Sn2HgS3 [I4/mmm, tetragonal] | SevenNet-l3i5 (machine-learned potential) | formation energy -0.28 eV per atom
TiCuAl [P-6m2, hexagonal], (11-20) slab, 4.2 Å film | r²SCAN | average nearest-neighbor distance 2.554 Å | slab thickness d between the centres of the outermost atoms 2.611 Å | minimum nearest-neighbour distance 2.530 Å
Ta4W, film with its surfaces parallel to the (100) planes, about 7 Å thick ({210} on the underlying cubic axes), with Nb for the outermost Ta | r²SCAN | workfunction 3.93 eV
Be4B [P4/nmm], neutral B-on-Be antisite (11-fold site), 40-atom cell, B-rich | LDA | E_form 1.02 eV